Calculated properties

- V_Si defect near SiO₂-covered Si(001) (model 3), 7.6 Å into the Si from interface 1, at a site bonded to 4 Si: HSE06 (remark: one site in one model; one charge is only metastable; this method missed its lab check) optical (vertical) transition level ε_opt(+2→+1) above the valence band edge of Si -0.06 eV, E_relax after vertical transition (+2 → +1) 0.18 eV, optical (vertical) transition level ε_opt(+1→+2) above the valence band edge of Si -0.41 eV, E_relax after vertical transition (+1 → +2) 0.17 eV, configuration coordinate displacement ΔQ for the +2/+1 transition 2.2 amu^½ Å